Computed values

SiC [F-43m], O_C at the C core of the Lomer edge dislocation, Burgers vector 1/2⟨110⟩, line along ⟨110⟩, glide plane (001), core structure: 5/7 ring, one defect per 12.3 Å of line
functional: dielectric-dependent r²SCAN hybrid on r²SCAN geometries
remark: the same calculation in r2SCAN missed its lab check in Si; may be much too strong, as the cell's other dislocations add to the shear; the crystal between the cell's cores is strongly sheared
binding energy to the dislocation in charge state +2 (positive = attractive): 1.21 eV

gallium arsenide GaAs [F-43m], Ni interstitial at the Ga core of the perfect 60° dislocation, Burgers vector 1/2⟨110⟩, line along ⟨110⟩, glide plane (111), core structure: glide set, with a 5/7 ring and a single period, one defect per 16.0 Å of line
functional: r²SCAN
remark: this method missed its lab check in Si
binding energy to the dislocation in charge state 0 (positive = attractive): 0.85 eV

gallium phosphide GaP [F-43m], In_Ga at the Ga core of the perfect 60° dislocation, Burgers vector 1/2⟨110⟩, line along ⟨110⟩, glide plane (111), core structure: glide set, with a 5/7 ring and a single period, one defect per 15.4 Å of line
functional: dielectric-dependent r²SCAN hybrid on r²SCAN geometries
remark: the same calculation in r2SCAN missed its lab check in Si
binding energy to the dislocation in charge state 0 (positive = attractive): 0.42 eV